Calculated properties

Formula, System, Functional, Remark, Result
Ru(0001)-(2×2) with 0.25 ML of O in hcp sites, "C atom (in C2H6Al; bonded to 3 H and Al, and to Ru of the surface) of reacted AlMe3 (split into C2H6Al (on O and Ru) and CH3 (on Ru)), adsorbed at an areal density of 0.99/nm²", PBEsol ΔSCF on r2SCAN+rVV10 geometries, not checked against measurements; other products may be lower, "ΔEB(C 1s) relative to C bound to 3 H and Al in gaseous Me3Al, after adding the work function Φ of the adsorbate-free surface -0.81 eV"
(101)-oriented α-cristobalite SiO₂ with a single-silanol surface concentration of 4.9 × 10¹⁴ cm⁻², "C atom (bonded to 2 H, C and Al; one of 3 alike) of intact adsorbed AlEt3, adsorbed at an areal density of 0.61/nm²", HSE06 ΔSCF on r2SCAN+rVV10 geometries, not checked against measurements, "XPS chemical shift of C 1s with respect to C bound to 2 H, C and Al in gaseous triethylaluminium -0.90 eV"
"HfO₂(1̄11) (monoclinic, clean surface)", "C atom (bonded to 3 H and N; C-N 1.45 Å; one of 7 alike) of intact adsorbed Hf(NMe2)4, adsorbed at an areal density of 0.76/nm²", r2SCAN ΔSCF on r2SCAN+rVV10 geometries, not checked against measurements, C 1s core-electron binding energy shift (ΔCEBE) relative to C coordinated by 3 H and one N in the free TDMAH molecule -0.39 eV; initial-state C 1s CLS vs C bonded to 3 H and N in Hf(NMe2)4(g) 0.54 eV; core-hole screening contribution to the C 1s core-level shift with respect to C bound to 3 H and N in gas-phase TDMAH -0.93 eV
bare Ir(111), "C atom (bonded to 3 F, and to Ir of the surface) of intact adsorbed CF3, coverage 0.98 per nm²", PBEsol ΔSCF on r2SCAN+rVV10 geometries, not checked against measurements, "C 1s chemical shift from carbon bonded to 4 H in the free CH₄ molecule, vacuum-referenced by adding the adsorbate-free surface's work function 4.05 eV"
hydroxylated (0001) surface of α-Al₂O₃ with a bridging OH density of 15.3 nm⁻², "C atom (in C4H10Al; bonded to 3 H and C; one of 2 alike) of the adsorbed product of the step O-H* + AlEt3 → O-AlEt2* + C2H6, adsorbed at an areal density of 0.73/nm²", r2SCAN ΔSCF on r2SCAN+rVV10 geometries, not checked against measurements; the product may have lower forms, C 1s BE shift from gas-phase Et3Al (reference atom: C bonded to 3 H and C) -1.57 eV; initial-state part of the C 1s shift (relative to C bonded to 3 H and C in gaseous AlEt3) -0.75 eV; final-state (screening) part of the C 1s shift (relative to C bonded to 3 H and C in gaseous AlEt3) -0.82 eV
bare Mo(110), "C atom (bonded to 3 H and O) of intact adsorbed MeOH, coverage 0.89 per nm²", r2SCAN ΔSCF on r2SCAN+rVV10 geometries, "not checked against measurements; at best metastable, as a reacted form is lower", "core-level C 1s binding-energy shift (relative to C bonded to 3 H and O in gaseous MeOH, after adding the adsorbate-free surface's work function) -1.22 eV; initial-state part of the C 1s shift (relative to C bonded to 3 H and O in gaseous MeOH, after adding the adsorbate-free surface's work function) 1.51 eV; final-state (screening) part of the C 1s shift (relative to C bonded to 3 H and O in gaseous MeOH, after adding the adsorbate-free surface's work function) -2.73 eV"